* V2Mn2Fe11Ge5 (R-3m): GGA-PBE formation energy -0.17 eV per atom
* Zr2CuZnSi4 (P-4m2): GGA-PBE (remark: doubtful: it includes the strain energy of another functional's geometry) formation energy -0.52 eV per atom
* PrNi9In2 (P4/mbm): GGA-PBE formation energy -0.20 eV per atom
* AgY2Zn8In (Pmmm): GGA-PBE formation energy -0.25 eV per atom
* YSc2In2N5 (Imm2): GGA-PBEsol (remark: doubtful: it includes the strain energy of another functional's geometry) formation energy -1.10 eV per atom
* MgAgN (F-43m): optB88-vdW formation energy 0.14 eV per atom
* NaPdGa8 (C2/m): rVV10 (remark: doubtful: it includes the strain energy of another functional's geometry) formation energy -0.11 eV per atom
* Ta3IrO8 (P2/m): PW91 (remark: doubtful: it includes the strain energy of another functional's geometry) formation energy -2.24 eV per atom
* InNiSb2 (P-4m2): GGA-PBE (remark: doubtful: it includes the strain energy of another functional's geometry) formation energy 0.07 eV per atom
* ScAl2B5As8 (Cm): SCAN (remark: doubtful: it includes the strain energy of another functional's geometry) formation energy -0.03 eV per atom
* CsAgF3 perovskite (I4/mcm): SevenNet-0 (machine-learned potential) formation energy -1.85 eV per atom
* SnMoO4 (Cmmm): GGA-PBE formation energy -1.67 eV per atom
* Ba2AlTaO6 (Fm-3m): GGA-PBE formation energy -2.99 eV per atom
* Y2FeAl3 (R-3m): LDA (remark: doubtful: it includes the strain energy of another functional's geometry) formation energy -0.41 eV per atom
* PdNiGeSi (Pmn2_1): PET-OMat-S (machine-learned potential) formation energy -0.39 eV per atom
* Mg2CdZn3O6 (P3m1): MACE-MPA-0 (machine-learned potential) formation energy -1.88 eV per atom
* In2GaSb3 (I-4m2): r²SCAN formation energy -0.22 eV per atom
* MgHfOs2C4 (P4mm): r²SCAN (remark: doubtful: it includes the strain energy of another functional's geometry) formation energy 0.33 eV per atom
* SnSrTi2O6 (P4/mmm): GGA-PBEsol formation energy -2.75 eV per atom
* ordered In0.5Ga0.5Sb0.5As0.5 (R3m): GGA-PBE formation energy -0.13 eV per atom
* InP3 (R-3m): GGA-PBE formation energy -0.08 eV per atom
* PdNiGe (P6_3/mmc): LDA formation energy -0.22 eV per atom
* LiTaO3 (Pnma): TPSS (remark: doubtful: it includes the strain energy of another functional's geometry) formation energy -2.61 eV per atom [lab value: LiTaO3 (hexagonal, R3c): formation enthalpy -1419.2 kJ/mol (298 K)]
* In3AlGa2As6 (P31m): PET-OMAD-S (machine-learned potential) formation energy -0.25 eV per atom